Calculations on monoclinic ZnSiO$_3$ pyroxene with HSE06 yield a calculated band gap of 5.5 eV.
With DD-r2SCANH with spin-orbit coupling, we obtain for BaLuCuSe$_3$ (space group No. 63) a calculated band gap of 2.0 eV.
Calculations on zircon-type LuAsO$_4$ with HSE06 yield a calculated band gap of 6.0 eV.
Calculations on GeSbTe$_3$ (space group No. 148) with r2SCAN+rVV10 yield a calculated band gap of 0.3 eV.